- non-crystalline InGaZnO₄, In atom (bonded to 4 O and 1 H; to 5 O without the defect; 1.89 Å from the defect) at an O vacancy holding two H (charge +2; as one H on metal and a hydroxyl; the missing O was bonded to 2 In, 1 Ga and 1 Zn; nearest metals In at 2.0 Å, Zn at 2.1 Å, Ga at 2.3 Å, In at 2.8 Å and Zn at 3.2 Å): r2SCAN meta-GGA (remark: such values missed their lab check, which had only other elements; a learned potential made the glass) nuclear quadrupole interaction constant C_Q(¹¹⁵In) -120 MHz, quadrupolar asymmetry 0.32